Simulation summary

| crystal | space group | theory | elastic tensor component C44 [GPa] | elastic tensor component C55 [GPa] | elastic tensor component C66 [GPa] |
|---|---|---|---|---|---|
| orthorhombic ZnPtNb | Immm | r2SCAN | 49.3 | 97.3 | 57.7 |